Within PBEsol ΔSCF on r2SCAN geometries, a Ge-site vacancy (V_Ge) in alpha-quartz GeO2 (charge -4, atom: O with 2 Ge at 1.75 to 1.92 Å, part of the defect) (remark: such values missed their lab check; an unsure alignment) is found to have an O 1s core-level binding energy shift from the defect-free crystal of -3.31 eV.
An O atom (neighbours Ga at 1.83 Å (which has 4 O), Zn at 2.02 Å (4 O), In at 2.11 Å (5 O); 2.98 Å from the defect) at interstitial H (charge -1; as H on metal; nearest metals Ga at 1.5 Å, Ga at 2.5 Å, Zn at 2.8 Å, Ga at 3.3 Å and Ga at 3.4 Å) in low-density amorphous structure of InGaZnO4 at 5.53 grams per cubic centimetre was studied in LAK ΔSCF on r2SCAN geometries (remark: not checked against measurements; a learned potential made the glass; usually not the lowest form at this charge; includes a lasting rearrangement of the glass; without the cell's charged background, about 0.2 eV higher per unit of positive charge), where its E_B(O 1s) − ⟨E_B(O 1s, defect-free film)⟩ equals -0.03 eV.
Within HSE06 ΔSCF, an O atom (bonded to 2 Ga at 1.81 to 1.88 Å and 1 Zn at 1.93 Å; 3.2 Å from the defect's centre; 5.6 Å into the amorphous InGa3Zn2O8 from the interface) at an O vacancy with added N (charge -1; 6.2 Å into the amorphous InGa3Zn2O8 from the interface) in a stack of amorphous InGa3Zn2O8 capped with amorphous HfO2 (remark: atoms' shifts narrowly missed their lab check; one small model of the interface; includes a wider rearrangement of the stack) is found to have an O 1s chemical shift from the average binding energy in the bulk-like region of the amorphous InGa3Zn2O8 in the absence of the defect of -0.39 eV.
Within r2SCAN ΔSCF, an O atom (of a hydroxyl; neighbours In at 2.23 Å (which has 6 O), In at 2.31 Å (6 O), In at 2.32 Å (7 O); H at 0.981 Å; 0.98 Å from the defect) at interstitial H (charge -1; as a hydroxyl; nearest metals In at 2.5 Å, In at 2.6 Å, In at 2.7 Å, Zn at 2.8 Å and In at 2.8 Å) in amorphous multicomponent oxide with In, Ga and Zn cations in a mole ratio of 3:1:1 (remark: a learned potential made the glass; metals trap two of the electrons, and in HSE06 such forms are almost never as stable as charge +1; includes a lasting rearrangement of the glass; without the cell's charged background, about 0.2 eV higher per unit of positive charge) is found to have an E_B(O 1s) − ⟨E_B(O 1s, defect-free film)⟩ of 1.17 eV.
An O atom (in C4H10O3P; bonded to P, and to Hf of the surface; one of 2 alike) of reacted BuPO3H2 (split into C4H10O3P (on Hf) and H (on O)) on hydroxylated monoclinic HfO2(-111), with 2.3 terminal OH and 2.3 bridging OH per nm² (coverage 0.76 per nm²) was studied in PBEsol ΔSCF on r2SCAN+rVV10 geometries (remark: not checked against measurements; other products may be lower), where its core-level O 1s binding-energy shift (relative to O bonded to P in gaseous BuPO3H2) equals -0.45 eV.
An O atom (in C2H3O2; bonded to C, and to Zr of the surface) of reacted acetic acid (split into C2H3O2 (on Zr) and H (on O)) on hydroxylated m-ZrO2(-111) slab with 4.5 bridge-bonded OH per nm² of surface (0.75 nm⁻² coverage) was studied in HSE06 ΔSCF on r2SCAN+rVV10 geometries (remark: not checked against measurements; other products may be lower), where its ΔBE(O 1s) vs. O bonded to C in AcOH(g) equals -1.80 eV.
An O atom (neighbours Ga at 1.85 Å (which has 4 O), Ga at 1.91 Å (5 O), In at 2.27 Å (6 O)) in amorphous multicomponent oxide with In, Ga and Zn cations in a mole ratio of 2:2:1 (sample 5, generated by quenching, no defect introduced) was studied in LAK ΔSCF on r2SCAN geometries (remark: not checked against measurements; a learned potential made the glass), where its E_B(O 1s) − ⟨E_B(O 1s, defect-free film)⟩ equals 0.43 eV.
An O atom (bonded to C) of intact adsorbed CO on bare RuAl (110) substrate (1.00 nm⁻² coverage) was studied in RPBE ΔSCF on r2SCAN+rVV10 geometries (remark: not checked against measurements), where its ΔE_B(O 1s) relative to C-bonded O in CO gas with the surface's pre-adsorption work function added equals -6.23 eV.
Within HSE06 ΔSCF on r2SCAN+rVV10 geometries, an O atom (in C5H2F6O2; bonded to C, and to Si of the surface; accepting an H bond from O) of reacted hexafluoroacetylacetone (enol) (inserted into a surface Si-Si bond) on Si(100)-(2×1) with every dimer capped by one OH and one H, the OH groups aligned on one side of the row (0.85 nm⁻² coverage) (remark: not checked against measurements; other products may be lower) is found to have a core-level O 1s binding-energy shift (relative to O bonded to C in gaseous Hhfac) of -2.15 eV.
Within r2SCAN ΔSCF, an O atom (of a hydroxyl; neighbours Ga at 1.89 Å (which has 4 O), Zn at 2.19 Å (5 O); H at 0.966 Å; 0.97 Å from the defect) at interstitial H (charge -1; as a hydroxyl; nearest metals Ga at 2.4 Å, Zn at 2.7 Å, Ga at 2.9 Å, In at 3.1 Å and In at 3.2 Å) in amorphous In-Ga-Zn oxide (In:Ga:Zn = 1:3:2) (remark: a learned potential made the glass; metals trap two of the electrons, and in HSE06 such forms are almost never as stable as charge +1; includes a lasting rearrangement of the glass; without the cell's charged background, about 0.2 eV higher per unit of positive charge) is found to have an E_B(O 1s) − ⟨E_B(O 1s, defect-free film)⟩ of 0.44 eV.
Within LAK ΔSCF on r2SCAN geometries, a random atom in amorphous multicomponent oxide with In, Ga and Zn cations in a mole ratio of 4:2:3 (no defects introduced) (remark: not checked against measurements; a learned potential made the glass) is found to have an O 1s core-level shift (CLS) from the mean O 1s binding energy of the defect-free film, averaged over the 4 sites with 2 In and 1 Zn nearest neighbours of -0.17 eV, an O 1s core-level shift (CLS) from the mean O 1s binding energy of the defect-free film, averaged over the 3 sites with 2 In and 2 Zn nearest neighbours of -0.41 eV, an O 1s core-level shift (CLS) from the mean O 1s binding energy of the defect-free film, averaged over the 5 sites with 3 In and 1 Zn nearest neighbours of -0.17 eV, an O 1s core-level shift (CLS) from the mean O 1s binding energy of the defect-free film, averaged over the 7 sites with 1 In and 2 Ga nearest neighbours of 0.10 eV, an average O 1s chemical shift for oxygen bonded to 1 In, 1 Ga and 1 Zn (9 sites, relative to the mean oxygen binding energy in the defect-free film) of 0.00 eV and an average Zn 2p binding energy shift of 12 sites with respect to the Zn average in the defect-free film of 0.13 eV.
An O atom (neighbours Zn at 1.96 Å (which has 5 O), Zn at 2.05 Å (4 O), In at 2.16 Å (6 O), In at 2.24 Å (5 O)) in amorphous multicomponent oxide with In, Ga and Zn cations in a mole ratio of 5:1:6 (sample 1, generated by quenching, no defect introduced) was studied in r2SCAN ΔSCF (remark: not checked against measurements; a learned potential made the glass), where its E_B(O 1s) − ⟨E_B(O 1s, defect-free film)⟩ equals -0.19 eV.
C at the O position (C_O) in bixbyite In2O3 (charge +4, atom: O with 1 C at 1.29 Å and 2 In at 2.23 to 2.34 Å, 1.3 Å from the defect) was studied in HSE06 ΔSCF on r2SCAN geometries (remark: such values missed their lab check; metastable, as the same atoms form a lower defect), where its O 1s core-level binding energy shift from the defect-free crystal equals 4.45 eV.
An O atom (bonded to W, and to Si of the surface) of intact adsorbed WOCl4 on bare (010) surface of NiSi (space group Pnma, b < a and b < c) (0.89 nm⁻² coverage) was studied in PBEsol ΔSCF on r2SCAN+rVV10 geometries (remark: not checked against measurements; the thin slab distorts; the surface is metastable, as it has a lower form; at best metastable, as a reacted form is lower), where its ΔE_B(O 1s) relative to W-bonded O in WOCl4 gas with the surface's pre-adsorption work function added equals -2.98 eV.
An O atom (bonded to C; one of 4 alike) of intact adsorbed Mo(CO)6 on bare NiAl (110) substrate (1.08 nm⁻² coverage) was studied in r2SCAN ΔSCF on r2SCAN+rVV10 geometries (remark: not checked against measurements; at best metastable, as a reacted form is lower), where its shift in oxygen 1s binding energy, referred to the vacuum level by adding the adsorbate-free surface's work function, from that of oxygen bonded to carbon in molybdenum hexacarbonyl vapor equals -2.22 eV, its initial-state part of the O 1s shift (relative to O bonded to C in gaseous hexacarbonylmolybdenum, after adding the adsorbate-free surface's work function) equals 0.20 eV and its final-state (screening) part of the O 1s shift (relative to O bonded to C in gaseous hexacarbonylmolybdenum, after adding the adsorbate-free surface's work function) equals -2.42 eV.
An O atom (bonded to 2 Si at 1.63 to 1.64 Å with an angle of 152°; 1.6 Å from the defect's centre; 5.5 Å into the amorphous SiO2 from the interface) at a Si dangling bond (backed by three O) (charge 0; spin moment 1 μB; 5.9 Å into the amorphous SiO2 from the interface) in a stack of nitrided Si(001)/SiO2 stack was studied in HSE06 ΔSCF (remark: atoms' shifts narrowly missed their lab check; one small model of the interface; the mean of any spin-split line), where its defect-induced shift in the O 1s binding energy of the same atom equals -0.13 eV.
Within RPBE ΔSCF on r2SCAN+rVV10 geometries, an O atom (in C5MoO5; bonded to C, and to Co of the surface; one of 2 alike) of reacted Mo(CO)6 (split into C5MoO5 (on Co) and CO (on Co)) on clean (0001) surface of cobalt (1.19 nm⁻² coverage) (remark: not checked against measurements; other products may be lower) is found to have a shift in oxygen 1s binding energy, referred to the vacuum level by adding the adsorbate-free surface's work function, from that of oxygen bonded to carbon in molybdenum hexacarbonyl vapor of -3.78 eV.
The O atom (of those within 4 Å) whose 1s level changes most at an O vacancy (charge 0) in amorphous multicomponent oxide with In, Ga and Zn cations in a mole ratio of 2:1:1 was studied in LAK ΔSCF on r2SCAN geometries (remark: not checked against measurements; a learned potential made the glass; some sites may ionize in a larger cell; some sites include a lasting rearrangement of the glass), where its average O 1s binding energy shift of 27 sites with respect to the O average in the defect-free film equals -0.09 eV, its O 1s core-level binding energy shift relative to the O average in the defect-free film (minimum over 27 sites) equals -0.75 eV, its shift in O 1s core-electron binding energy (ΔCEBE) from the O average of the film without defects, maximum of 27 sites equals 0.46 eV, its O 1s binding energy shift scatter (1σ, 27 sites) equals 0.34 eV, its O 1s core-level shift (CLS) from the mean O 1s binding energy of the defect-free film, averaged over the 4 sites with 2 In and 1 Ga nearest neighbours equals -0.12 eV and its average O 1s chemical shift for oxygen bonded to 2 In, 1 Ga and 1 Zn (5 sites, relative to the mean oxygen binding energy in the defect-free film) equals 0.07 eV.
Within r2SCAN ΔSCF on r2SCAN+rVV10 geometries, an O atom (bonded to C, and to Ti of the surface) of intact adsorbed benzaldehyde on bare TiN (100) substrate (0.86 nm⁻² coverage) (remark: not checked against measurements) is found to have a core-level O 1s binding-energy shift (relative to O bonded to C in gaseous benzaldehyde, after adding the adsorbate-free surface's work function) of -3.63 eV, an initial-state part of the O 1s shift (relative to O bonded to C in gaseous benzaldehyde, after adding the adsorbate-free surface's work function) of -0.94 eV and a final-state (screening) part of the O 1s shift (relative to O bonded to C in gaseous benzaldehyde, after adding the adsorbate-free surface's work function) of -2.69 eV.
An O atom (bonded to 2 Si at 1.61 to 1.62 Å with an angle of 146°; 2.5 Å from the defect's centre; 3.5 Å into the amorphous SiO2 from the electrode's outer plane) at F on O's site (2.4 Å into the amorphous SiO2 from the electrode's outer plane) in a stack of Ru(0001)/a-SiO2/Ru(0001) stack with 1.1 extra O atoms per nm² was studied in LAK ΔSCF on r2SCAN geometries (remark: atoms' shifts narrowly missed their lab check; one small model of the interface), where its defect-induced shift in the O 1s binding energy of the same atom equals 0.69 eV.
An O atom (neighbours Zn at 1.86 Å (which has 3 O), Zn at 1.89 Å (3 O), Zn at 1.94 Å (5 O); 2.99 Å from the defect) at interstitial H (charge -1; as H on metal; nearest metals Zn at 1.6 Å, Zn at 1.9 Å, Zn at 2.4 Å, Zn at 2.4 Å and Zn at 2.9 Å) in amorphous In-Zn oxide (In:Zn = 1:5) was studied in LAK ΔSCF on r2SCAN geometries (remark: not checked against measurements; a learned potential made the glass; usually not the lowest form at this charge; without the cell's charged background, about 0.2 eV higher per unit of positive charge), where its E_B(O 1s) − ⟨E_B(O 1s, defect-free film)⟩ equals -0.36 eV.
Within PBEsol ΔSCF on r2SCAN+rVV10 geometries, an O atom (in C6H21HfN3O4Ta; bonded to Ta and Hf) of the adsorbed product of the step Ta-O-H* + Hf(NMe2)4 → Ta-O-Hf(NMe2)3* + HNMe2 (earlier: TaCl5 binds at O-H and loses Cl as HCl, then H2O replaces the grafted group's Cl with OH, releasing HCl (four times)) on hydroxylated α-cristobalite SiO2(101) (single silanols, 4.9 OH/nm²) (0.61 nm⁻² coverage) (remark: not checked against measurements; the product may have lower forms) is found to have a ΔE_B(O 1s) relative to O bound to 2 H in H2O(g) of -3.55 eV.
An O atom (bonded to 3 Al at 1.77 to 1.80 Å; 2.7 Å from the defect's centre; 1.5 Å into the amorphous Al2O3 from the interface) at an O vacancy with added N (charge +1; 0.1 Å into the amorphous InGaZnO4 from the interface) in a stack of amorphous InGaZnO4 capped with amorphous Al2O3 was studied in HSE06 ΔSCF (remark: atoms' shifts narrowly missed their lab check; one small model of the interface; includes a wider rearrangement of the stack), where its defect-induced shift in the O 1s binding energy of the same atom equals 0.55 eV.
An O atom (bonded to 2 Al at 1.84 to 1.85 Å and 1 In at 2.13 Å; 3.7 Å from the defect's centre; 1.6 Å into the amorphous Al2O3 from the interface) at an O vacancy with added 2 H (charge +4; 0.3 Å into the amorphous InGaZn4O7 from the interface) in a stack of amorphous InGaZn4O7 capped with amorphous Al2O3 was studied in r2SCAN ΔSCF on HSE06 geometries (remark: atoms' shifts narrowly missed their lab check; one small model of the interface; includes a wider rearrangement of the stack; atoms move off their sites; the passivant doesn't stay bonded at the defect; includes this model's interface dipole), where its O 1s chemical shift from the average binding energy in the bulk-like region of the amorphous InGaZn4O7 in the absence of the defect equals 1.17 eV.